{"compound": "Hf₂Co₃Al", "space_group": "P6₃/mmc, no. 194", "method": "HSE06", "mean density of states in a window of roughly ±0.4 eV centred on EF [states/eV per atom]": 0.532}
{"compound": "Ga₂Al₂BAs₅", "space_group": "R3m, no. 160", "system": "point defect Sn_Al (site 2 of 2), substitution level 1/8", "method": "PBEsol", "remark": "doubtful", "substitution energy [eV]": 1.6}